First-principles data

r²SCAN+U gives cubic NaTl₂CrF₆ [Fm-3m] a bulk modulus K of 52 GPa.
r2SCAN gives trigonal Mg₆Ir₂O₉ [P-31m] a bulk modulus K of 171 GPa.